Crystal  Symmetry  System  Theory  Remark  Cleavage energy [J/m²]
ZnGeSb2  P-4m2  sheet, 1 layer  rev-vdW-DF2  doubtful  0.6